r2SCAN+rVV10 predicts that the TaC(100)/HgCdTe$_{2}$(001) [zincblende (100)] interface (remark: this method failed a lab check: work of separation) has an ideal work of separation of 0.78 J m-2.
r2SCAN+rVV10 with HSE06 band edges predicts that ThSe(100) on SrTiO$_{3}$(100) (remark: this method failed a lab check: a barrier's change between two metals on one substrate) has an E$_{c}$ − E$_{F}$ at the interface of 0.10 eV and an E$_{F}$ − E$_{v}$ at the interface of 3.23 eV.
r2SCAN+rVV10 gives the interface between W(110) and V-ended V$_{2}$AlC(0001) (211 MAX type) an ideal work of separation of 5.87 J m-2, an effective work of adhesion min(W$_{sep}$, 2γ_metal) of 5.87 J m-2, a contact angle of 60 degrees and an equilibrium interface separation d$_{eq}$ of 2.26 Å.
r2SCAN gives the ScB$_{12}$/Ge(111) interface an interfacial energy γ of 1.60 J m-2.
r2SCAN+rVV10 with HSE06 band edges predicts that C2/m As2Te3(100) on Ibam SiSe2(100) has a VBM of As$_{2}$Te$_{3}$ relative to SiSe$_{2}$ of 1.46 eV and a CBM of As$_{2}$Te$_{3}$ relative to SiSe$_{2}$ of -0.53 eV.
r2SCAN+rVV10 with HSE06 band edges predicts that the NbC(100)–single-layer GaS interface (remark: this method failed a lab check: a barrier's change between two contacts, against spectra) has an E$_{c}$ − E$_{F}$ at the interface of 0.312 eV and an E$_{F}$ − E$_{v}$ at the interface of 2.963 eV.
r2SCAN with HSE06 band edges predicts that crystalline Ta3ZrN4 on amorphous HfO2 with 4.5 O/nm² between them (remark: a learned potential made the glass; doubtful) has an E$_{F}$ − E$_{v}$ at the interface of 3.498 eV.
r2SCAN+rVV10 gives R-3m PtCoO2(01-12) on P63/mmc Hf(0001) an ideal work of separation of 4.68 J m-2, a minimum atom–atom distance between film and substrate of 2.16 Å and a contact potential difference Φ(PtCoO$_{2}$) − Φ(Hf) of 0.40 eV.
r2SCAN+rVV10 with HSE06 band edges predicts that Ca$_{4}$Al$_{6}$O$_{13}$(100) on top of Ca$_{2}$PI(10$\bar{1}$4) has a VBM of Ca$_{4}$Al$_{6}$O$_{13}$ relative to Ca$_{2}$PI of -3.94 eV and a CBM of Ca$_{4}$Al$_{6}$O$_{13}$ relative to Ca$_{2}$PI of -0.67 eV.
r2SCAN+rVV10 predicts that the MgSiAs$_{2}$(001)/CdGeAs$_{2}$(100) interface, fit 3 has a work of separation W$_{sep}$ of 2.12 J m-2, a d$_{min}$ across the interface of 2.29 Å and a potential step due to the interface dipole of 0.60 eV.
r2SCAN+rVV10 predicts that the Ti(0001)/MgS(100) interface has a minimum atom–atom distance between film and substrate of 2.61 Å and an interfacial dipole shift of 2.41 eV.
r2SCAN+rVV10 with HSE06 band edges gives KErS$_{2}$(0001) on top of rhombohedral InSe(0001) (remark: 4f levels left out) a VBM of KErS$_{2}$ relative to InSe of 1.31 eV and a CBM of KErS$_{2}$ relative to InSe of 3.38 eV.